Compound  Case  Theory  Remark  Intrinsic coercive field from the path's steepest slope (forward) [MV/cm]  Intrinsic coercive field from the path's steepest slope (backward) [MV/cm]
ZrO2:La (Pca2₁, 6.25% cation-site substitution, 1.56% of O sites vacant for charge balance)  (111) film at +2% biaxial strain, one quasi-random Zr30La2O63 cell, uniform polarization reversal with oxygen crossing the cation planes, through Pbcm  r2SCAN+rVV10  this method missed its lab check; real films switch at far lower fields  16.0  14.4
wurtzite AlN with Mg on 8.33% of the cation sites and Hf on 8.33% of the cation sites  (0001) film at 0% biaxial strain, one quasi-random Al40Mg4Hf4N48 cell, uniform polarization reversal through the layered hexagonal structure  LDA  the same calculation in r2SCAN+rVV10 missed its lab check; real films switch at far lower fields  27.6  26.9
polar o-phase (Pca21) ZrO2 containing uncompensated O vacancies at a site concentration of 3.12%  (111) film at -2% biaxial strain, Zr32O62 cell, uniform polarization reversal with oxygen crossing the cation planes, through Pbcm  GGA-PBEsol  the same calculation in r2SCAN+rVV10 missed its lab check; real films switch at far lower fields  11.5  11.8
Hf0.5Zr0.5O2:Ga (Pca2₁, 12.5% cation-site substitution, 3.12% of O sites vacant for charge balance)  (111) film at +2% biaxial strain, one quasi-random Hf14Zr14Ga4O62 cell, uniform polarization reversal with oxygen crossing the cation planes, through Pbcm  LDA  the same calculation in r2SCAN+rVV10 missed its lab check; the polar phase is strongly distorted; includes an atom's hop to another site; real films switch at far lower fields  13.4  11.1
wurtzite AlN with Zn on 8.33% of the cation sites and Zr on 8.33% of the cation sites  (0001) film at +1% biaxial strain, one quasi-random Al40Zn4Zr4N48 cell, uniform polarization reversal through the layered hexagonal structure  GGA-PBEsol  the same calculation in r2SCAN+rVV10 missed its lab check; real films switch at far lower fields  23.9  24.1
Hf0.75Zr0.25O2:Gd (Pca2₁, 12.5% cation-site substitution, 3.12% of O sites vacant for charge balance)  stress-free, one quasi-random Hf21Zr7Gd4O62 cell, uniform polarization reversal through the tetragonal structure  r²SCAN  the same calculation in r2SCAN+rVV10 missed its lab check; real films switch at far lower fields  9.2  2.4
wurtzite Al0.75Sc0.25N with Zn on 2.08% of the cation sites and Hf on 2.08% of the cation sites  stress-free, one quasi-random Al34Sc12HfZnN48 cell, uniform polarization reversal through the layered hexagonal structure  GGA-PBEsol  the same calculation in r2SCAN+rVV10 missed its lab check; real films switch at far lower fields  12.7  11.9
Hf0.5Zr0.5O2:Ca (Pca2₁, 6.25% cation-site substitution, 3.12% of O sites vacant for charge balance)  (111) film at -2% biaxial strain, one quasi-random Hf15Zr15Ca2O62 cell, uniform polarization reversal with the polar and spacer layers swapping roles  r²SCAN  the same calculation in r2SCAN+rVV10 missed its lab check; real films switch at far lower fields  8.5  3.3
Hf0.5Zr0.5O2:Mg (Pca2₁, 6.25% cation-site substitution, 3.12% of O sites vacant for charge balance)  (001) film at +2% biaxial strain, one quasi-random Hf15Zr15Mg2O62 cell, uniform polarization reversal with the polar and spacer layers swapping roles  LDA  the same calculation in r2SCAN+rVV10 missed its lab check; real films switch at far lower fields  27.3  23.1
ZrO2:In (Pca2₁, 6.25% cation-site substitution, 1.56% of O sites vacant for charge balance)  (001) film at 0% biaxial strain, one quasi-random Zr30In2O63 cell, uniform polarization reversal with oxygen crossing the cation planes, through Pbcm  r²SCAN  the same calculation in r2SCAN+rVV10 missed its lab check; real films switch at far lower fields  17.2  15.1
polar orthorhombic (Pca21) Hf0.5Zr0.5O2 with Sc on 6.25% of the cation sites and Cl on 3.12% of the anion sites  stress-free, one quasi-random Hf15Zr15Sc2O62Cl2 cell, uniform polarization reversal through the tetragonal structure  LDA  the same calculation in r2SCAN+rVV10 missed its lab check; the tetragonal structure is distorted; real films switch at far lower fields  19.5  16.1
wurtzite GaN alloyed with Lu at 33.3% of the cation sites  (0001) film at -1% biaxial strain, one quasi-random Ga32Lu16N48 cell, uniform polarization reversal through the layered hexagonal structure  r2SCAN+rVV10  this method missed its lab check; real films switch at far lower fields  31.8  32.0